Computed values

HSE06-D3(BJ) on r2SCAN+rVV10 geometries gives monolayer H-MoTe2 on a polar monolayer of CuBiP2S6 (√3×√3 on 1×1 cells, rotated by 30°, the polar layer strained to fit, as the polar layer's dipole switches from away from H-MoTe2 to toward it) (remark: not checked against measurements; probably too large, from the D3 term) a ΔE per unit area of -3.48 meV/Å².